When LiMnF3 [P213] is calculated with PBEsol (remark: not the ground state), the cell volume per atom is 11 Å³/atom. We ran PET-OMat-S (machine-learned potential) on MnPt2Ni9 [Cmmm, No. 65] and found that its cell volume per atom is 12 Å³/atom. When MgZn3S4 [P3m1] (+3% biaxial strain in the (0001) plane) is calculated with PBE (remark: doubtful), the softest optical mode frequency at q = 0 (negative if unstable) is 35.96 cm^-1. When HfZr3Se8 [Pmm2, No. 25] is calculated with PBE, the calculated VBM–CBM gap is 0.4 eV. When TiIrO3 [R3c, No. 161] is calculated with PBE (remark: doubtful: it includes the strain energy of another functional's geometry), the enthalpy of formation is -1.6 eV atom⁻¹. When TaNbSe5 [Cm] (+3% uniaxial strain along [001], other dimensions held) is calculated with PBE, the average distance from each atom to its closest neighbor is 2.403 Å, the shortest Ta–neighbor distance in the first coordination shell is 2.361 Å and the d_max from Ta to its first coordination shell is 2.589 Å. We ran PET-OMat-S (machine-learned potential) on Mg3SeTe2 [Immm, No. 71] (remark: without LO-TO splitting) and found that its maximum zone-center phonon frequency (no LO-TO splitting) is 220 cm^-1. When VCrMo2N4 [P-3m1, No. 164] (biaxially strained by -2.4% in the (0001) plane) is calculated with PBE (remark: doubtful), the strain along the (0001) plane normal is 1.241 %.